Simulation summary

Compound; System; Theory; Remark; log₁₀ k_eff (effective rate per bond in s⁻¹, equilibrium with 1 bar gas, 400 °C); log₁₀ k_eff (effective rate per bond in s⁻¹, equilibrium with 1 bar gas, 900 °C)
a-SnO₂; reaction Sn-O + CH3OH → Sn-OCH3 + H-O of one molecule with one Sn-O bond, for cleavage of one 2.09 Å bond chosen for its low final-state energy, with attack on Sn bound to 6 O and the leaving O bridging 3 Sn at 106° and 124° to the cleaved bond; transition-state theory on r2SCAN+rVV10; "not checked against measurements; a learned potential made the glass; other bonds change too; the search is unsure in glasses with a metal; a higher saddle may lie on the way; no tunnelling or back reaction"; -9.7; -4.1